First-principles data

When Pt2PdSbTe (space group P21/m) is calculated with rMS-RPBEl, the volume is 20.0 Å³ per atom.
When NbMoIr2Co4 (space group Amm2) is calculated with HSE (remark: doubtful), the formation energy from the elements is -0.23 eV per atom.
When C4H4N8O2 (space group P21/c) (under 3 GPa) is calculated with PET-OMAD-S+D3(BJ) (machine-learned potential), the wavenumber of the lowest-lying optical phonon at the Brillouin zone centre (negative if imaginary) is 64.43 cm⁻¹.
We ran r²SCAN on VHf2C2N (space group Imm2) (at the lattice parameters of Hf2NbC2N) and found that its density of states within about 0.2 eV of the Fermi energy is 0.432 states/eV per atom.